Computed values

At the r²SCAN+U+rVV10 level, HoCoFeCl₇ in P1̄, no. 2 shows an E_form of -1.7 eV/atom.
At the DFT (r2SCAN) level, Zr2Ta2CuC3 in P63/mmc shows a shear modulus G of 121.7 GPa and a Young's modulus of 307 GPa.